Simulation summary

## a-InGaZnO$_{4}$ obtained at a quenching rate of 270 K ps⁻¹, H atom (neighbours Ga at 1.72 Å (which has 4 O), In at 1.97 Å (4 O); nearest O at 2.45 and 2.48 Å) at interstitial H (charge -1; as H on metal; nearest metals Ga at 1.7 Å, In at 2.0 Å, In at 2.7 Å, Ga at 3.1 Å and Ga at 3.1 Å)
HSE06 on r²SCAN geometries results
remark: such values missed their lab check, which had only other elements; a learned potential made the glass; usually not the lowest form at this charge
quadrupole coupling C_Q of ²H: 0.075 MHz
field-gradient asymmetry η: 0.06